DFT results

According to r²SCAN+rVV10, a B atom (bonded to 3 F, and to O of the surface) of intact adsorbed BF3 on amorphous HfO2 with 6.7 F per nm² (coverage 0.84 per nm²) (remark: one small patch, and a learned potential made the glass; the surface is metastable, as it has a lower form) has a shortest B-F bond distance of 1.33 Å, a longest B–F bond of 1.48 Å, an adsorbate–surface B–O bond length of 1.46 Å and a Δz above the uppermost heavy atom of the adsorbate-free surface of -1.3 Å.